Simulation summary

the gas-phase dissociation ZnCl(OtBu)⁻ → ZnCl + OtBu⁻ was studied in ωB97M-V//ωB97X-D3(BJ) (remark: not checked against measurements), where its dissociation energy at 0 K equals 2.61 eV. Tricarbonyl(trimethylenemethane)ruthenium adsorbed on a full inhibitor layer of aniline (bound by aniline + OH* → C6H6N* + H2O; 4.5 per nm²), less one molecule per cell, on amorphous Al2O3 surface with an OH density of 7.2 nm⁻² (1.11 nm² cell, gas at 10 Pa) was studied in transition-state theory on optB88-vdW//r2SCAN+rVV10 (remark: not checked against measurements; one patch of a glass that a learned potential made; the slab has a lower form; with estimated vibrations), where its log10 of the equilibrium fractional coverage by the intact molecule, ignoring reactions (250 °C) equals -8.0. N on O's site next to a vacancy of O in HfO2 (Pca21) (charge 0, spin 1/2, on the O site with 3 Hf at a mean 2.10 Å and the O site with 4 Hf at a mean 2.18 Å, about C1 symmetry, nucleus: O with 3 Hf at 2.04 to 2.13 Å, 3.23 Å from the atom with the most spin) was studied in DFT-HSE06 (remark: the electron may be partly the host's own), where its principal ¹⁷O hyperfine value (smallest in size) equals -10.3 MHz, its principal ¹⁷O hyperfine value (middle in size) equals -10.4 MHz, its principal ¹⁷O hyperfine value (largest in size) equals -22.0 MHz and its core-polarization part of the isotropic ¹⁷O hyperfine coupling equals 2.87 MHz. Within a collision-limit estimate on CCSD(T)//PBE0-D3(BJ), the gas-phase reaction La(OMe)3 → La(OMe)2 + OMe (remark: not checked against measurements) is found to have a log10 of an upper bound on the high-pressure rate constant in s⁻¹ (200 °C) of -31.5, a log10 of an upper bound on the high-pressure rate constant in s⁻¹ (300 °C) of -22.9 and a log10 of an upper bound on the high-pressure rate constant in s⁻¹ (400 °C) of -16.8. Within LAK on r2SCAN geometries, an O atom (bonded to 4 In; 2.65 Å from the defect) at interstitial H (charge +1; as a hydroxyl; nearest metals In at 2.5 Å, In at 2.7 Å, In at 2.8 Å, In at 2.8 Å and In at 2.9 Å) in a-InZnO (In:Zn = 5:1) (remark: such values missed their lab check; a learned potential made the glass) is found to have a quadrupole coupling C_Q of ¹⁷O of -1.66 MHz. Within PBE0-D3(BJ)//ωB97X-D3(BJ), electron-impact dissociative attachment of IrCl(CO) gas forming Ir(CO) and Cl⁻ (remark: not checked against measurements) is found to have a thermochemical threshold energy at 0 K of -0.01 eV. La–Gd co-doped polar o-phase Hf0.5Zr0.5O2 (Pca2_1) with La on 3.12% and Gd on 3.12% of cation sites, compensated by vacancies on 1.56% of O sites (stress-free, one quasi-random Hf15Zr15LaGdO63 cell, single domain, axis 1 the long one and 3 along the polarization as counted from fluorite) was studied in r2SCAN+rVV10 (remark: not checked against measurements), where its piezoelectric constant d33 equals -2.9 pm/V, its piezoelectric constant d31 equals -1.8 pm/V, its piezoelectric constant d32 equals -3.2 pm/V, its piezoelectric constant d15 equals -2.5 pm/V, its piezoelectric constant d24 equals 7.3 pm/V and its piezoelectric constant d33,f of a clamped film (along c) equals -4.49 pm/V. Within r2SCAN+rVV10, the reaction Mo(CO)6 → Mo(CO)5* + CO at a full inhibitor layer of CF3COOH (bound by CF3COOH + OH* → C2O2F3* + H2O; 3.4 per nm²) on amorphous SiO2 surface with an OH density of 4.1 nm⁻² (1.45 nm² cell) (remark: an unconfirmed saddle; one patch of a glass that a learned potential made; the slab has a lower form) is found to have a Bader charge of the reacting O atom at the transition state of -1.67 e, a Bader charge of the reacting Mo atom at the transition state of 1.41 e and a Bader charge of the reacting C atom at the transition state of 1.21 e. the (111) face of iridium was studied in RPBE, where its work function equals 5.31 eV. Within DFT-PBEsol, adsorbed atomic S on the (111) surface of Pt (Fm-3m) (unreconstructed, with the B step (close-packed, with a triangular microfacet), on the vicinal (332) surface with terraces 12.8 Å wide, one S per 8.3 Å of step, with S at the step, in an fcc hollow, bonded to 2 Pt of the step's edge and 1 Pt of the terrace) (remark: not checked against measurements) is found to have an energy relative to its best terrace site of -0.18 eV. the gas-phase reaction PbBr2 → PbBr + Br was studied in PBE0-D3(BJ), where its Pb-Br distance to the leaving ligand in the reactant equals 2.598 Å, its total Wiberg-Mayer bond order to the leaving ligand equals 0.99, its relaxed force constant of the bond that breaks equals 150 N/m, its Bader charge on the leaving ligand in the reactant equals -0.53 e and its electronic dissociation energy to unrelaxed fragments equals 345 kJ/mol. Within LAK on r2SCAN geometries, a Ga atom (neighbours O at 1.83, 1.84, 1.86 and 1.88 Å; nearest metal In at 2.99 Å; 5.71 Å from the defect) at interstitial H (charge 0; as a hydroxyl; nearest metals Ga at 2.4 Å, Ga at 2.6 Å, In at 2.7 Å, In at 2.8 Å and Ga at 2.8 Å) in a-InGaO (In:Ga = 1:1) (remark: a learned potential made the glass; this form is never the stable one in HSE06) is found to have a net s spin on the atom (in its PAW sphere) of 0.002 electrons, a net p spin on the atom (in its PAW sphere) of 0.003 electrons and a net d spin on the atom (in its PAW sphere) of 0.001 electrons.